* monoclinic Ca<sub>2</sub>PtRhO<sub>6</sub> (calcium platinum rhodium oxide) (space group C2/m): DFT-r2SCAN computed direct band gap 0.23 eV, computed band gap with SOC 0.23 eV
* triclinic Ti<sub>4</sub>SnO<sub>10</sub> (titanium tin oxide) (space group P-1): DFT-r2SCAN computed direct band gap 2.29 eV, computed band gap with SOC 2.29 eV
* FeGaF6 (space group R-3): r²SCAN+U computed direct band gap 3.96 eV
* monoclinic Li<sub>5</sub>ReO<sub>6</sub> (lithium rhenium oxide) (space group C2/m): DFT-r2SCAN computed direct band gap 2.74 eV, computed band gap with SOC 2.56 eV
* monoclinic BaAu<sub>2</sub>S<sub>4</sub>O<sub>16</sub> (space group C2/m): DFT-r2SCAN computed direct band gap 2.30 eV, computed band gap with SOC 2.34 eV
* orthorhombic Li<sub>2</sub>MnBr<sub>4</sub> (lithium manganese bromide) (space group Cmmm): r²SCAN+U computed direct band gap 3.86 eV
* monoclinic TiSrGeO<sub>5</sub> (space group P2<sub>1</sub>/c): DFT-r2SCAN computed direct band gap 3.49 eV
* C2H14CuF8N2O4V2 (space group P-1): r²SCAN+U+rVV10 computed direct band gap 0.92 eV